Simulation summary

formula, symmetry, functional, shear modulus (Hill average) [GPa], Young's modulus (Hill average) [GPa], highest zone-centre vibration of the computed cell [cm⁻¹], energy of mixing from CsAg3Se2 and RbAg3Se2 in the C2/m structure [meV/atom], Poisson's ratio (Hill average), longitudinal speed of sound in a polycrystal [km/s]
Ag6CsRbSe4, #8, PET-OMat-S (machine-learned potential), 10.39, 27.57, 160.5, 1.551, 0.326, 2.562